{"compound": "Ge–H bond-breaking reaction of Ge(SiH3)(OH)2–H, a cluster model for SiGe, with OH⁻(aq)", "system": "3 additional explicit water molecules, 1 M etchant, associative mechanism", "method": "ωB97M-V/C-PCM//B3LYP-D4", "remark": "this method missed its lab check; the change with temperature is unreliable; ωB97M-V's barriers for Ge and SiGe are far above those from measured etch rates", "base-10 logarithm of the per-bond Eyring rate in s⁻¹ at 80 °C and an etchant concentration of 1 mol L⁻¹": -0.3}
{"compound": "H3PO4-mediated Si–N bond cleavage in the Si(NH2)F2-NH2 cluster model of SiN_x in water", "system": "3 additional explicit water molecules, 1 M etchant, associative mechanism", "method": "LC-ωPBE-D3(BJ)/SMD//B3LYP-D4", "remark": "this method missed its lab check; the change with temperature is unreliable; ωB97M-V's Si-N barriers are far below those from measured etch rates", "base-10 logarithm of the per-bond Eyring rate in s⁻¹ at 80 °C and an etchant concentration of 1 mol L⁻¹": 3.9, "base-10 logarithm of the per-bond Eyring rate in s⁻¹ at 160 °C and an etchant concentration of 1 mol L⁻¹": 5.8}
{"compound": "aqueous oxidation of the Si-Si bond of SiH2(SiH3)-SiH3 (a cluster model of silicon) by H2O2 with F⁻", "system": "3 additional explicit water molecules, 1 M preassociated etchant, stepwise oxidation", "method": "LC-ωPBE-D3(BJ)/SMD//B3LYP-D4", "remark": "this method missed its lab check; the change with temperature is unreliable", "common logarithm of the transition-state theory (TST) rate per bond per second with 1 molar pre-associated etchant at 80 °C": -7.6}
{"compound": "Si–Ge scission by OH⁻(aq) in SiGe underneath its native oxide (cluster model: Si(OSiH3)2(GeH3)-GeH3)", "system": "3 additional explicit water molecules, 1 M etchant, associative mechanism", "method": "LC-ωPBE-D3(BJ)/SMD//B3LYP-D4", "remark": "this method missed its lab check; the change with temperature is unreliable; ωB97M-V's barriers for Ge and SiGe are far above those from measured etch rates", "base-10 logarithm of the per-bond Eyring rate in s⁻¹ at 80 °C and an etchant concentration of 1 mol L⁻¹": 4.9}
{"compound": "GeHF2-SiH3 + HO2⁻ reaction in aqueous solution (Ge–Si bond oxidation, SiGe cluster model)", "system": "reactants plus 3 explicit H2O, etchant conc. 1 M, multistep oxidative route", "method": "r²SCAN-D4/SMD//B3LYP-D4", "remark": "this method missed its lab check; the change with temperature is unreliable; ωB97M-V's barriers for Ge and SiGe are far above those from measured etch rates", "base-10 logarithm of the per-bond Eyring rate in s⁻¹ at 80 °C and an etchant concentration of 1 mol L⁻¹": 5.9}
{"compound": "Ge–O scission in Ge(OH)3-OH by HF(aq)", "system": "3 additional explicit water molecules, 1 M etchant, associative mechanism", "method": "ωB97M-V/C-PCM//B3LYP-D4", "remark": "this method missed its lab check; the change with temperature is unreliable", "base-10 logarithm of the per-bond Eyring rate in s⁻¹ at 80 °C and an etchant concentration of 1 mol L⁻¹": 5.2}
{"compound": "the aqueous cleavage of the Si-N bond of Si(OH)3-NH2 (a cluster model of silicon nitride) by H2PO4⁻", "system": "3 further explicit waters, etchant at 1 mol/L, associative path", "method": "LC-ωPBE-D3(BJ)/SMD//B3LYP-D4", "remark": "this method missed its lab check; the change with temperature is unreliable; ωB97M-V's Si-N barriers are far below those from measured etch rates", "base-10 logarithm of the per-bond Eyring rate in s⁻¹ at 80 °C and an etchant concentration of 1 mol L⁻¹": 7.8, "base-10 logarithm of the per-bond Eyring rate in s⁻¹ at 160 °C and an etchant concentration of 1 mol L⁻¹": 7.1}
{"compound": "aqueous cleavage of the Ti-N bond of Ti(NH2)3-NHTi(NH2)3 (a cluster model of a nitrogen-rich nitride of Ti) by OH⁻", "system": "1 M etchant, +3 explicit H2O, hydrolytic cleavage", "method": "r²SCAN-D4/SMD//B3LYP-D4", "remark": "this method missed its lab check; the change with temperature is unreliable; the metal has fewer neighbors than in many solids, so may react far more easily than its film; the metal may hold too few waters; ωB97M-V's barriers on metals are below measured ones; forms with a further bridge, which can be much lower, were left out", "base-10 logarithm of the per-bond Eyring rate in s⁻¹ at 80 °C and an etchant concentration of 1 mol L⁻¹": 8.5}